crystal & symmetry & case & theory & unit-cell edge length a [angstrom] & length of lattice vector b [angstrom] & lattice constant c [angstrom] & mass density [g/cc] & average nearest-neighbor distance [angstrom] & shortest As–X distance (X in the first shell) [angstrom] \\
\hline
Al$_3$PAsSb & Cm, No. 8 & under 0.5 GPa pressure & r2SCAN & 13.50 & 4.071 & 5.755 & 3.581 & 2.434 & 2.456 \\